Computed values

Formula & Symmetry & Case & Theory & Remark & Result \\
\hline
zinc-blende InSb & F-43m & interstitial Ru & DD-RSH-CAM & the guest may have taken a host atom's site & closest ruthenium–antimony distance, charge state +1 2.61 Å; closest ruthenium–indium distance, charge state 0 2.61 Å \\
zinc-blende GaSb & - & Ru at the Ga position & hybrid DFT (HSE06) & - & closest ruthenium–antimony distance, charge state +1 2.55 Å; displacement of Ru from the lattice site in charge state +1 0.12 Å; closest ruthenium–antimony distance, charge state 0 2.55 Å; displacement of Ru from the lattice site in charge state 0 0.04 Å; closest ruthenium–antimony distance, charge state -1 2.51 Å; displacement of Ru from the lattice site in charge state -1 0.29 Å \\
cubic AlSb & - & Ru at the Al position & r²SCAN+rVV10 & this charge state isn't settled & closest ruthenium–antimony distance, charge state -1 2.55 Å; displacement of Ru from the lattice site in charge state -1 0.29 Å; closest ruthenium–antimony distance, charge state -2 2.59 Å; displacement of Ru from the lattice site in charge state -2 0.02 Å \\